DFT results

[r²SCAN] L10 NiCu(1 1 0) surface, slab thickness = 3.4 Å: surface energy = 2.19 J/m2